First-principles data

Calculations on a surface Ta atom (bonded to H and 3 N, and to Si of the adsorbate; level with the adsorbate-free surface's top heavy atom) beside reacted SiMe3(NMe2) (split into C4H12NSi (on Ta), CH2 (on Ta) and H (on Ta)) on bare θ-TaN(0001), ending in Ta (surface coverage 1.12 nm⁻²) with r²SCAN ΔSCF on r²SCAN+rVV10 geometries (remark: its lab check passed, but had no case like this; the surface is metastable, as it has a lower form; other products may be lower) yield a ΔBE(Ta 4f7/2) vs. the substrate peak of -0.91 eV, an initial-state part of BE(Ta 4f7/2) − BE(substrate Ta 4f7/2) of -0.49 eV and a Ta 4f7/2 XPS shift due to final-state effects, measured from the substrate's own peak of -0.42 eV.